{"compound": "tetragonal BiOBr", "space_group": "P4/nmm", "method": "MACE-MPA-0 (machine-learned potential)", "remark": "doubtful: it relaxed to a cell whose proportions differ from the given one's by over 8%", "lowest optical-branch frequency at the BZ center (negative for an imaginary mode) [1/cm]": 41.77}
{"compound": "LiRhSe₂", "space_group": "R3̄m, No. 166", "method": "r2SCAN", "average volume per atom [Å³/atom]": 18.4}
{"compound": "Ba2CaZnO4", "space_group": "Cmmm", "method": "MACE-MPA-0 (machine-learned potential)", "highest Gamma-point phonon wavenumber of the calculated cell [1/cm]": 441.0}
{"compound": "TaNiSi", "space_group": "F4̄3m, No. 216", "system": "(001) plane strained biaxially by +1%", "method": "HISS", "average volume per atom [Å³/atom]": 14.8}
{"compound": "KHClI", "space_group": "Pm, No. 6", "method": "PET-OMat-S (machine-learned potential)", "polycrystalline shear modulus in the Voigt-Reuss-Hill approximation [GPa]": 3.13, "Young's modulus (Voigt–Reuss–Hill average) [GPa]": 8.07, "Poisson's ratio (Hill)": 0.290, "polycrystalline longitudinal elastic wave velocity vl [km s⁻¹]": 2.214, "vt (polycrystal) [km s⁻¹]": 1.204, "ΘD (elastic) [K]": 118.0}
{"compound": "Cs₂LaBiTe₄", "space_group": "P2/m, No. 10", "method": "r2SCAN+D4", "remark": "without LO-TO splitting", "top zone-centre optical mode [1/cm]": 139}
{"compound": "Ta₂PdSi₂", "space_group": "Immm, No. 71", "method": "LDA", "mean density of states in a window of roughly ±0.2 eV centred on EF [states/eV per atom]": 0.290}
{"compound": "CaAu₃Al₂", "space_group": "P6/mmm, No. 191", "method": "r2SCAN+D3(BJ)-ATM", "average volume per atom [Å³/atom]": 19.2}